Computed values

r2SCAN+D3(BJ) predicts that SnPtS3Se in Cm (+2% uniaxial strain along [001]) has an energy relative to the unstrained cell of 3.587 meV/atom and a uniaxial stress, positive in tension of 2.647 GPa. PET-OMAD-S+D3(BJ) (machine-learned potential) predicts that rh-In2O3 (-0.75% biaxial strain in the (11-20) plane) has an energy relative to the unstrained cell of 1.034 meV/atom and a mean in-plane stress, positive in tension of -1.786 GPa. PBEsol predicts that monoclinic TaBiBa2O6 (+1% uniaxial strain along [001]) has an energy relative to the unstrained cell of 0.800 meV/atom and a uniaxial stress, positive in tension of 1.660 GPa. PET-MAD-S 1.6 (machine-learned potential) gives zinc-blende BN (+2.4% uniaxial strain along [001]) an energy relative to the unstrained cell of 7.042 meV/atom and a uniaxial stress, positive in tension of 16.12 GPa. PBEsol predicts that Ti3InN in Pm-3m (-2% biaxial strain in the (001) plane) (remark: doubtful) has an energy relative to the unstrained cell of 3.249 meV/atom. PBEsol+D3 gives SrBaO4 in Cmmm (+0.5% biaxial strain in the (100) plane) an energy relative to the unstrained cell of 0.451 meV/atom and a mean in-plane stress, positive in tension of 0.938 GPa. PBEsol predicts that HfZr2SiC4 in P3m1 (+1.5% biaxial strain in the (11-20) plane, other dimensions held) has an energy relative to the unstrained cell of 7.391 meV/atom and a mean in-plane stress, positive in tension of 5.278 GPa. MS1 predicts that ZnMg3Te4 in P-43m (+3% biaxial strain in the (111) plane) has an energy relative to the unstrained cell of 12.61 meV/atom and a mean in-plane stress, positive in tension of 2.013 GPa. GFN1-xTB (tight binding) gives SnSi3 in Pmmn (-2.25% biaxial strain in the (010) plane) an energy relative to the unstrained cell of 10.43 meV/atom and a mean in-plane stress, positive in tension of -2.998 GPa. PBEsol gives Sc2O2S in P-3m1 (-1.5% uniaxial strain along [0001]) an energy relative to the unstrained cell of 1.921 meV/atom and a uniaxial stress, positive in tension of -2.921 GPa. PET-OMat-S (machine-learned potential) predicts that AgP2 in P21/c (-1% biaxial strain in the (100) plane) has an energy relative to the unstrained cell of 1.355 meV/atom and a mean in-plane stress, positive in tension of -1.193 GPa. r2SCAN+D3(BJ)-ATM predicts that Li2RaGeSe4 in I-42m (-0.8% biaxial strain in the (001) plane) has an energy relative to the unstrained cell of 0.733 meV/atom and a mean in-plane stress, positive in tension of -0.555 GPa. SevenNet-l3i5 (machine-learned potential) gives MnP-type NiSi in Pnma (-1% uniaxial strain along [100]) an energy relative to the unstrained cell of 0.351 meV/atom and a uniaxial stress, positive in tension of -0.939 GPa. r²SCAN gives Sn2Ge3S2Se3 in R3m (-2.25% uniaxial strain along [0001]) an energy relative to the unstrained cell of 0.526 meV/atom and a uniaxial stress, positive in tension of -0.314 GPa. r²SCAN gives Zn2Mg2SeTe3 in P-4m2 (+0.75% shear strain between [100] and [001]) an energy relative to the unstrained cell of 0.117 meV/atom and a shear stress of 0.169 GPa. BEEF-vdW gives SnGeSeTe in R3m (+3% biaxial strain in the (0001) plane) an energy relative to the unstrained cell of 10.29 meV/atom and a mean in-plane stress, positive in tension of 1.837 GPa.